Computed values

crystal; space group; case; theory; remark; effective mass of electrons [m_0]
AlPSe3; R3; sheet, 2 layers; rVV10; doubtful: the gap is so narrow that the bands may be inverted; 0.21
CuAlSeS; Cc; -; MS2; -; 0.19
Y2Se3; C2/c; -; mBEEF; doubtful; 0.43
BaAl2S4; Cccm; -; PBEsol; -; 0.73